Calculated properties

Task: estimate the r²SCAN result for Y6Ag2S in P21/c.
Answer: silver electric field gradient (Vzz) 10.1 ×10²¹ V/m², Ag quadrupolar asymmetry parameter ηQ 0.60, sulfur electric field gradient (Vzz) 0.75 ×10²¹ V/m², S quadrupolar asymmetry parameter ηQ 0.83, absolute value of eQV_zz/h at the sulfur nucleus 1.26 MHz and position of the highest-frequency peak in the sulfur NQR spectrum 0.700 MHz

Q: What does r²SCAN give for tetragonal Ti5Au2Al in I4/mmm?
A: The gold electric field gradient (Vzz) is -19.6 ×10²¹ V/m², the Au quadrupolar asymmetry parameter ηQ is 0.00, the absolute value of eQV_zz/h at the gold nucleus is 259 MHz and the position of the highest-frequency peak in the gold NQR spectrum is 130 MHz.

Task: estimate the r2SCAN+rVV10 result for monoclinic AuInS2 in P2_1.
Answer: gold electric field gradient (Vzz) -45.0 ×10²¹ V/m², Au quadrupolar asymmetry parameter ηQ 0.37, absolute value of eQV_zz/h at the gold nucleus 595 MHz and position of the highest-frequency peak in the gold NQR spectrum 304 MHz

Task: estimate the r²SCAN result for monoclinic Ba3PtIn2 in C2/c.
Answer: platinum electric field gradient (Vzz) -37.1 ×10²¹ V/m² and Pt quadrupolar asymmetry parameter ηQ 0.24

Task: estimate the r²SCAN result for trigonal Hf2AuZn6 in P-3m1.
Answer: gold electric field gradient (Vzz) 7.28 ×10²¹ V/m² and Au quadrupolar asymmetry parameter ηQ 0.00

Q: What does r²SCAN give for orthorhombic Ca2LaPt in Pnma?
A: The lanthanum electric field gradient (Vzz) is -6.33 ×10²¹ V/m².

Task: estimate the r²SCAN result for hexagonal LaPdPt3B in P6/mmm.
Answer: platinum electric field gradient (Vzz) -21.3 ×10²¹ V/m² and Pt quadrupolar asymmetry parameter ηQ 0.60

Task: estimate the r²SCAN result for monoclinic CuZnAuF6 in C2/c.
Answer: gold electric field gradient (Vzz) -21.6 ×10²¹ V/m², Au quadrupolar asymmetry parameter ηQ 0.40, absolute value of eQV_zz/h at the gold nucleus 286 MHz and position of the highest-frequency peak in the gold NQR spectrum 147 MHz